DFT results

Formula & Symmetry & Case & Theory & Remark & Magnetization M [μB per atom] \\
\hline
NiAs-type MnSe & P63/mmc & -1% uniaxial strain along [1-100] & DFT (PBEsol) & - & 0.00 \\
FeNiB2 & Amm2 & - & DFT (PBEsol) & - & 0.23 \\
CoMn & R-3m & +3.6% shear strain between [11-20] and [0001] & DFT (PBEsol) & doubtful & 0.00 \\
Li2MnF6 & P-31c & - & DFT (r2SCAN) & - & 0.33 \\
TaVO4 & Cmmm & on the lattice of TaWO4 & DFT (PBEsol) & - & 0.28 \\
CrSBr & - & free-standing 2D crystal & DFT (PBE) & - & 1.00 \\
LuVO3 & Pm-3m & - & hybrid DFT (HSE06) & doubtful & 0.40 \\
WCo2Al & Fm-3m & - & DFT (PBE) & - & 0.52 \\